HSE06//r²SCAN+rVV10 gives hydroxylated monoclinic HfO2(-111), with 2.3 terminal OH and 2.3 bridging OH per nm², after replacing 1.5 OH per nm² by F (1.31 nm² supercell) a shift of the vacuum level from the unmodified surface (against the potential deep in the slab) of 0.16 eV.
HSE06//r²SCAN+rVV10 predicts that Si(100)-(2×1):H,OH (one OH and one H per dimer, every OH on the same side of the row) after substituting Cl for 2.5 OH per nm² (1.18 nm² supercell) (remark: r2SCAN+rVV10 missed its lab check on level shifts) has a shift of the vacuum level from the unmodified surface (against the potential deep in the slab) of 0.76 eV.